DFT results

Q: What does LDA give for Hf5Pt3 (P-4m2) (+2% uniaxial strain along [001])?
A: The average DOS within approximately ±0.2 eV of the Fermi level is 0.700 states/eV per atom, the strain energy is 6.882 meV per atom and the tension-positive uniaxial stress is 6.033 GPa.

Q: What does SevenNet-0 (machine-learned potential) give for CsBaCO3F (P-6m2)?
A: The elastic stiffness constant C44 is 11.53 GPa, the ν (Hill average) is 0.302, the v_L (polycrystal) is 3.680 km s⁻¹, the polycrystalline shear wave velocity is 1.959 km s⁻¹ and the Debye temperature Θ_D from the average sound velocity is 237.8 K.